Crystal, Case, Theory, Remark, Electronic sublimation energy (no vibrational corrections) [kJ/mol], Estimated sublimation enthalpy ΔH_sub at 298 K (static ΔE_sub − 2RT) [kJ/mol], D4 dispersion contribution to the static sublimation energy [kJ/mol]
solid C19H46N3SbSi3 (SMILES CC(C)(C)[N]1[Sb]2[N](C(C)(C)C)[Si](C)(C)C([Si]1(C)C)[Si](C)(C)[N]2C(C)(C)C), "molecular crystal, space group P21/c, 4 formula units per primitive cell", PBE0-D4//rev-vdW-DF2, the same calculation in rev-vdW-DF2 missed its lab check on differences between like compounds, 117.3, 112.4, 138.1